{"formula": "rhombohedral HfBaH6", "sg": "R-3m", "case": "at 3 gigapascals", "xc": "PBE", "volume strain εV [%]": -3.432}
{"formula": "tetragonal Ca5OSe4", "sg": "I4/mmm", "case": "at 4 gigapascals", "xc": "PBEsol", "volume strain εV [%]": -6.294}
{"formula": "tetragonal Ga4Pt4YLa", "sg": "P4mm", "case": "at 16 gigapascals", "xc": "PBEsol", "volume strain εV [%]": -8.819}
{"formula": "trigonal SnSi5C6", "sg": "P3m1", "case": "at 6 gigapascals", "xc": "PBEsol", "volume strain εV [%]": -2.772}
{"formula": "WMoN2", "sg": "P3m1", "case": "at 6 GPa", "xc": "PBEsol", "volume strain εV [%]": -1.474}
{"formula": "In2GaAlS6", "sg": "P-6m2", "case": "at 0.5 GPa", "xc": "PBE", "volume strain εV [%]": -0.643}
{"formula": "Ta5Al2C3", "sg": "R-3m", "case": "at 8 GPa", "xc": "PBE", "volume strain εV [%]": -3.427}
{"formula": "tetragonal ZnPbTe2", "sg": "I4/mcm", "case": "at 1 gigapascals", "xc": "PBEsol", "volume strain εV [%]": -1.978}